First-principles data

1. MnBr$_{2}$ (space group R-3m): r2SCAN+U+rVV10 calculated monolayer bandgap E$_{g}$ 3.52 eV, calculated lowest spin-allowed direct gap of the isolated layer 4.27 eV